Computed values

crystal; space group; case; functional; remark; result
Li1 Mg2 Zn1; Fm-3m; -; PBE+D3(BJ); -; "density of states within about 0.2 eV of the Fermi level 0.248 states/eV per atom; mean Fermi velocity 10.98 10⁵ m/s"
Al2 As1 P1; P-4m2; +4.5% shear strain between [100] and [001]; DFT (PBE); -; "mean distance to the nearest neighbour 2.402 Å; shortest distance from As to its first shell of neighbours 2.441 Å; longest distance from As to its first shell of neighbours 2.486 Å"
Co2 Ge1 Ni2 Si3; Pm; -1.5% biaxial strain in the (001) plane; DFT (PBE); -; calculated band gap 0.00 eV
AgCuS (copper silver sulfide); P4/nmm; +3.6% biaxial strain in the (100) plane, other dimensions held; DFT (PBEsol); doubtful; "density of states within about 0.2 eV of the Fermi level 0.095 states/eV per atom; energy relative to the unstrained cell 24.86 meV/atom"
Be2 Cd3 O6 Zn1; P1; -; HSE06@PBE; -; calculated smallest direct gap 2.211 eV
B5 P1 Sm1; P4mm; -; DFT (PBEsol); -; "density of states within about 0.2 eV of the Fermi level 0.751 states/eV per atom; spin polarisation near the Fermi level 69.12 %; largest spin moment on one atom 5.968 μB"
Al1 Ga2 N3; I-4m2; -; DFT (PBEsol); -; "shear modulus (Hill average) 110.1 GPa; Young's modulus (Hill average) 277.4 GPa; elastic constant C11 376.6 GPa; elastic constant C12 53.30 GPa; elastic constant C13 151.1 GPa"
CoNiSi4; R-3m; +2% biaxial strain in the (0001) plane, other dimensions held; SCAN; -; density of states within about 0.2 eV of the Fermi level 0.181 states/eV per atom